Relaxed structures from a DFT study of Al at the Σ7 (0001) twist grain boundary in hcp Ru

They can include metastable forms and reference structures, such as a clean host or a free molecule. Learned potentials proposed many of the starting structures, and made any amorphous part.

A bicrystal and its third vector (AlRu251), relaxed in r2SCAN:
252
Lattice="12.3917 0 0.0022 -6.1959 10.7316 -0.0034 0.0046 -0.0056 25.8317" pbc="T T T"
Ru 2.064 3.579 1.088
Ru -0.602 4.101 1.149
Ru 8.261 7.152 1.095
Ru 2.065 10.729 1.095
Ru 5.594 0.523 1.157
Ru 2.944 1.003 1.156
Ru 0.367 1.545 1.18
Ru 10.05 2.046 1.156
Ru 7.353 2.483 1.189
Ru 4.672 3.118 1.187
Ru 9.138 4.579 1.158
Ru 6.56 5.121 1.186
Ru 3.85 5.621 1.154
Ru 1.154 6.061 1.185
Ru -1.523 6.696 1.185
Ru 5.593 7.677 1.153
Ru 2.943 8.158 1.154
Ru 0.365 8.7 1.188
Ru -2.342 9.2 1.154
Ru -5.04 9.635 1.181
Ru 4.67 10.272 1.186
Ru 3.232 2.547 3.249
Ru 2.366 5.102 3.25
Ru -2.962 6.127 3.25
Ru 4.127 0 3.303
Ru 1.486 0.49 3.252
Ru 11.221 1.038 3.25
Ru 8.566 1.525 3.258
Ru 5.88 2.041 3.257
Ru 0.591 3.074 3.263
Ru 10.326 3.573 3.296
Ru 7.68 4.068 3.256
Ru 5.024 4.616 3.252
Ru -0.316 5.619 3.251
Ru 6.787 6.651 3.252
Ru 4.128 7.151 3.298
Ru 1.485 7.645 3.255
Ru -1.171 8.193 3.254
Ru -3.828 8.678 3.251
Ru 5.878 9.195 3.252
Ru 3.234 9.703 3.255
Ru 0.591 10.23 3.254
Ru 5.604 0.505 5.382
Ru 2.952 1.02 5.391
Ru 0.303 1.531 5.383
Ru 10.03 2.045 5.389
Ru 7.373 2.546 5.392
Ru 4.717 3.069 5.387
Ru 2.064 3.577 5.361
Ru -0.591 4.084 5.375
Ru 9.149 4.597 5.375
Ru 6.496 5.107 5.387
Ru 3.831 5.622 5.375
Ru 1.175 6.122 5.397
Ru -1.479 6.649 5.384
Ru 8.259 7.152 5.359
Ru 5.604 7.658 5.374
Ru 2.953 8.175 5.378
Ru 0.301 8.687 5.392
Ru -2.364 9.2 5.376
Ru -5.02 9.7 5.384
Ru 4.715 10.223 5.388
Ru 2.065 10.729 5.361
Ru 1.478 0.501 7.524
Ru 11.212 1.025 7.517
Ru 8.561 1.53 7.549
Ru 5.893 2.041 7.531
Ru 3.243 2.551 7.53
Ru 10.321 3.575 7.549
Ru 7.672 4.08 7.527
Ru 5.016 4.602 7.528
Ru 2.362 5.106 7.533
Ru -0.302 5.622 7.525
Ru -2.955 6.131 7.536
Ru 6.786 6.645 7.537
Ru 1.478 7.654 7.534
Ru -1.178 8.182 7.526
Ru -3.833 8.684 7.537
Ru 5.891 9.196 7.528
Ru 3.241 9.707 7.542
Ru 0.591 10.223 7.541
Ru 4.128 -0.001 7.565
Ru 0.588 3.065 7.551
Ru 4.127 7.153 7.556
Ru 8.262 -0.001 9.622
Ru 0.316 1.535 9.638
Ru 2.058 3.569 9.613
Ru -0.592 4.077 9.642
Ru 8.259 7.153 9.615
Ru 5.604 0.496 9.666
Ru 2.954 1.027 9.677
Ru 10.031 2.05 9.673
Ru 7.366 2.534 9.666
Ru 4.708 3.079 9.662
Ru 9.155 4.603 9.657
Ru 6.51 5.106 9.66
Ru 3.825 5.625 9.659
Ru 1.166 6.106 9.67
Ru -1.49 6.664 9.653
Ru 5.602 7.653 9.66
Ru 2.962 8.181 9.667
Ru 0.318 8.686 9.663
Ru -2.367 9.203 9.663
Ru -5.027 9.689 9.656
Ru 4.715 10.24 9.661
Ru 5.823 2.02 11.733
Ru 7.737 4.035 11.728
Ru 5.035 4.667 11.728
Ru -0.385 5.629 11.742
Ru 1.519 7.61 11.732
Ru -1.147 8.225 11.727
Ru 5.833 9.184 11.729
Ru 4.135 0.001 11.831
Ru 1.543 0.42 11.753
Ru 11.237 1.09 11.755
Ru 8.533 1.527 11.77
Ru 3.28 2.556 11.781
Al 0.649 3.065 11.827
Ru 10.292 3.591 11.821
Ru 2.365 5.125 11.77
Ru -2.95 6.146 11.754
Ru 6.798 6.624 11.758
Ru 4.119 7.129 11.819
Ru -3.865 8.686 11.758
Ru 3.269 9.748 11.759
Ru 0.604 10.204 11.764
Ru 2.094 3.591 14.046
Ru -4.126 7.148 14.007
Ru 2.075 10.722 14.01
Ru 10.875 0.452 14.119
Ru 1.161 1.075 14.092
Ru 3.867 1.522 14.084
Ru 6.567 2.02 14.107
Ru 9.15 2.566 14.064
Ru -0.61 3.041 14.066
Ru 4.685 4.025 14.097
Ru 7.364 4.661 14.099
Ru -2.335 5.101 14.064
Ru 0.385 5.597 14.092
Ru 2.954 6.137 14.079
Ru 5.603 6.623 14.067
Ru -1.513 7.607 14.103
Ru 1.165 8.236 14.104
Ru 3.861 8.682 14.068
Ru 6.566 9.177 14.101
Ru -3.24 9.718 14.066
Ru -0.593 10.195 14.074
Ru 6.796 0.491 16.174
Ru 9.438 1.017 16.178
Ru -0.304 1.521 16.174
Ru 2.377 2.034 16.173
Ru 5.036 2.529 16.177
Ru 7.692 3.076 16.169
Ru -2.049 3.566 16.208
Ru 0.6 4.068 16.164
Ru 3.247 4.593 16.171
Ru 5.891 5.104 16.169
Ru 8.574 5.619 16.165
Ru -1.159 6.107 16.171
Ru 1.494 6.653 16.172
Ru 4.143 7.146 16.214
Ru 6.797 7.644 16.169
Ru -2.953 8.171 16.167
Ru -0.307 8.678 16.172
Ru 2.38 9.197 16.169
Ru 5.032 9.68 16.174
Ru -4.701 10.233 16.164
Ru -2.054 10.72 16.218
Ru 10.923 0.495 18.311
Ru 1.184 1.019 18.305
Ru 3.84 1.522 18.296
Ru 6.508 2.034 18.31
Ru 9.158 2.548 18.296
Ru -0.582 3.06 18.293
Ru 2.073 3.568 18.278
Ru 4.727 4.073 18.308
Ru 7.382 4.596 18.305
Ru -2.353 5.097 18.286
Ru 0.312 5.609 18.3
Ru 2.964 6.122 18.291
Ru 5.614 6.637 18.293
Ru -4.121 7.144 18.274
Ru -1.47 7.649 18.303
Ru 1.186 8.174 18.306
Ru 3.841 8.674 18.295
Ru 6.509 9.188 18.304
Ru -3.233 9.699 18.293
Ru -0.582 10.215 18.294
Ru 2.074 10.722 18.278
Ru -0.293 1.523 20.444
Ru 5.029 2.539 20.448
Ru 7.686 3.063 20.445
Ru 5.903 5.101 20.444
Ru -1.168 6.116 20.443
Ru 1.489 6.64 20.445
Ru -0.293 8.678 20.443
Ru 5.029 9.693 20.444
Ru -4.707 10.218 20.444
Ru 6.797 0.498 20.461
Ru 9.446 1.014 20.459
Ru 2.372 2.037 20.457
Ru -2.056 3.569 20.472
Ru 0.6 4.076 20.453
Ru 3.251 4.591 20.457
Ru 8.571 5.615 20.455
Ru 4.14 7.144 20.472
Ru 6.797 7.651 20.456
Ru -2.946 8.168 20.454
Ru 2.372 9.192 20.458
Ru -2.056 10.722 20.473
Ru 2.074 3.568 22.536
Ru -4.121 7.145 22.533
Ru 2.075 10.722 22.536
Ru 10.915 0.484 22.583
Ru 1.179 1.03 22.579
Ru 3.837 1.517 22.582
Ru 6.521 2.034 22.584
Ru 9.167 2.541 22.582
Ru -0.582 3.068 22.581
Ru 4.72 4.061 22.579
Ru 7.377 4.608 22.58
Ru -2.359 5.093 22.579
Ru 0.326 5.612 22.579
Ru 2.97 6.119 22.579
Ru 5.614 6.644 22.579
Ru -1.476 7.639 22.578
Ru 1.179 8.185 22.58
Ru 3.837 8.671 22.581
Ru 6.521 9.188 22.579
Ru -3.225 9.696 22.579
Ru -0.582 10.222 22.58
Ru -0.357 1.538 24.648
Ru 7.73 3.112 24.65
Ru 5.839 5.116 24.648
Ru -1.147 6.053 24.647
Ru 1.536 6.69 24.648
Ru -0.356 8.693 24.647
Ru 5.05 9.632 24.646
Ru -4.661 10.266 24.646
Ru 6.808 0.517 24.684
Ru 9.457 0.995 24.683
Ru 2.351 2.036 24.677
Ru 5.048 2.475 24.651
Ru -2.057 3.569 24.737
Ru 0.613 4.097 24.679
Ru 3.263 4.573 24.676
Ru 8.55 5.614 24.678
Ru 4.14 7.146 24.739
Ru 6.807 7.67 24.68
Ru -2.935 8.15 24.677
Ru 2.351 9.192 24.68
Ru -2.056 10.721 24.739

A bicrystal and its third vector (AlRu83), relaxed in r2SCAN:
84
Lattice="6.1959 -3.5772 -0.003 6.1959 3.5772 -0.0034 -0.0133 -0.0014 25.8397" pbc="T T T"
Ru 8.247 0.01 1.089
Ru 5.577 0.534 1.146
Ru 6.539 -2.02 1.184
Ru 3.828 -1.525 1.157
Ru 10.845 -0.447 1.184
Ru 2.927 1.009 1.156
Ru 7.329 2.491 1.181
Ru 5.003 -2.529 3.248
Ru 9.408 -1.02 3.249
Ru 8.54 1.536 3.249
Ru 6.766 -0.493 3.266
Ru 4.108 0.007 3.297
Ru 1.463 0.5 3.25
Ru 5.858 2.051 3.25
Ru 6.476 -2.036 5.383
Ru 3.811 -1.521 5.384
Ru 10.891 -0.498 5.381
Ru 8.239 0.01 5.36
Ru 5.585 0.516 5.376
Ru 2.929 1.03 5.385
Ru 7.351 2.554 5.394
Ru 4.991 -2.541 7.513
Ru 9.418 -1.015 7.529
Ru 1.455 0.508 7.526
Ru 8.542 1.545 7.539
Ru 5.872 2.057 7.526
Ru 6.762 -0.5 7.552
Ru 4.098 0.011 7.552
Ru 6.493 -2.034 9.632
Ru 8.234 0.005 9.608
Ru 5.581 0.511 9.638
Ru 3.818 -1.519 9.669
Ru 10.886 -0.481 9.651
Ru 2.933 1.043 9.671
Ru 7.343 2.539 9.667
Ru 5.029 -2.5 11.746
Ru 1.533 0.437 11.75
Ru 5.799 2.064 11.74
Ru 9.466 -0.994 11.768
Al 6.821 -0.505 11.826
Ru 4.066 0.002 11.824
Ru 8.534 1.561 11.771
Ru 7.343 -2.499 14.093
Ru 2.942 -1.015 14.074
Ru 5.57 -0.535 14.072
Ru 8.273 0.015 14.054
Ru 10.86 0.457 14.114
Ru 3.844 1.53 14.078
Ru 6.558 2.019 14.097
Ru 5.878 -2.057 16.18
Ru 8.558 -1.545 16.173
Ru 1.478 -0.498 16.169
Ru 4.137 -0.013 16.219
Ru 6.78 0.489 16.17
Ru 9.425 1.014 16.182
Ru 5.02 2.528 16.183
Ru 7.367 -2.559 18.309
Ru 2.947 -1.032 18.296
Ru 5.6 -0.52 18.3
Ru 8.254 -0.012 18.284
Ru 10.909 0.494 18.313
Ru 3.826 1.518 18.294
Ru 6.495 2.029 18.304
Ru 5.889 -2.056 20.45
Ru 8.556 -1.542 20.462
Ru 1.476 -0.515 20.45
Ru 4.126 -0.01 20.479
Ru 6.782 0.497 20.46
Ru 9.433 1.012 20.461
Ru 5.015 2.537 20.451
Ru 8.256 -0.008 22.542
Ru 7.362 -2.549 22.586
Ru 2.956 -1.04 22.583
Ru 5.599 -0.512 22.586
Ru 10.902 0.483 22.584
Ru 3.824 1.516 22.587
Ru 6.507 2.034 22.584
Ru 5.829 -2.04 24.653
Ru 8.533 -1.538 24.68
Ru 1.526 -0.466 24.653
Ru 4.122 -0.005 24.744
Ru 6.79 0.519 24.689
Ru 9.441 0.991 24.685
Ru 5.037 2.472 24.657
